Crystal & Symmetry & Case & Method & Result \\
\hline
NaRhSe2 & R-3m & - & PBEsol & elastic constant C33 61.55 GPa; elastic constant C44 22.27 GPa; Voigt-Reuss-Hill Poisson ratio ν_VRH 0.292; polycrystalline P-wave velocity 4.019 km s⁻¹; v_t (polycrystal) 2.180 km s⁻¹; Debye temperature derived from elastic moduli 266.4 K \\
CoNi3Ge2 & P4mm & - & PET-OMat-S (machine-learned potential) & cell volume per atom 12.3 Å³ per atom \\
CuIrAl10 & Pmmm & 1 + 1 superlattice & HSE06 & mean density of states in a window of roughly ±0.4 eV centred on E_F 0.304 states/eV per atom \\
PtWSe4 & R-3m & (1,1) superlattice & vdW-DF-cx & mean density of states in a window of roughly ±0.4 eV centred on E_F 0.328 states/eV per atom \\
ScInN2 & Cmmm & (1,1) superlattice & HSE06 & threshold energy for strong absorption (10 per micrometer) 4.204 eV; reflectivity R(λ = 589 nm) 16.13 %; refractive index at a wavelength of 589 nm 2.342; optical constant k at λ = 589 nm 0.000; refractive index at a wavelength of 193 nm 2.736; optical constant k at λ = 193 nm 1.478 \\
IrCd4 & Ccce & - & HSE06 & mean density of states in a window of roughly ±0.4 eV centred on E_F 0.356 states/eV per atom \\
NaCuMnSe2 & P3m1 & - & PBEsol & ΔE_f -0.51 eV per atom \\
NiAuSn4 & P4/mmm & - & r2SCAN & cell volume per atom 22.7 Å³ per atom \\
Ag4InBi & F-43m & - & r²SCAN+D3(BJ)-ATM & ΔE_f 0.06 eV per atom \\
Pb3SnSeSTe2 & Pm & (2,2) superlattice & r2SCAN & density 7.374 g/cm3; mean nearest-neighbor separation 2.965 angstrom; lattice parameter a 7.734 angstrom; unit-cell edge length b 4.427 angstrom; cell length c 14.76 angstrom; β angle of the conventional unit cell 99.61 deg \\
HfZrCu2SnSiP2 & Pmm2 & (1,1) superlattice & HSE06 & ΔE_f -0.64 eV per atom \\
VMoB3 & Amm2 & (1,1) superlattice & vdW-DF2 & mean density of states in a window of roughly ±0.4 eV centred on E_F 0.407 states/eV per atom \\